Simulation summary

- Al₆BP₇ (R3m, rhombohedral), neutral P vacancy (site 4 of 7), 56-atom supercell: r2SCAN largest single-site spin moment (m_max) 0.095 Bohr magnetons
- RuPdGa₂ (110) surface (P4/mmm, tetragonal), t_film = 10.8 Å: HSEsol (remark: doubtful: it includes the strain energy of another functional's geometry) specific surface energy 1.75 J/m²
- Pb₄SnS₅ (100) surface (I4/m, tetragonal), t_film = 18.6 Å: r²SCAN+rVV10 (remark: doubtful: the cells may differ in a second way, such as a distortion that only some of them made, so their differences needn't come from the stated change) specific surface energy 0.42 J/m²
- La₂RhCo₃As₄ (C222, orthorhombic): PBEsol lattice constant a 5.898 Å, cell length b 5.909 Å, lattice constant c 9.497 Å
- Ti₂VGe₂ (P4/mbm, tetragonal): r²SCAN+D3(BJ)-ATM electronic density of states near the Fermi level (within about 0.2 eV) 0.529 states/eV per atom
- MnCo₄Ga₃ (R-3m, rhombohedral): PBEsol largest single-site spin moment (m_max) 2.912 Bohr magnetons
- AgCu₃, (110) film, parent-cubic {100} orientation, thickness of about 8 Å, with replacement of the outermost silver by rhodium: r2SCAN electronic density of states near the Fermi level (within about 0.2 eV) 0.454 states/eV per atom
- ScIn₇N₈ (C2/m, monoclinic), C-on-N substitution (site 1 of 4), 1-in-16 replacement: r²SCAN+rVV10 (remark: doubtful) net spin magnetization integrated over the cell 0.269 Bohr magnetons, largest single-site spin moment (m_max) 0.095 Bohr magnetons